Calculated properties

crystal  symmetry  system  functional  mean atomic volume [Å3/atom]
In0.75Y1.25O3  #206  substitutionally disordered alloy  r²SCAN  14.3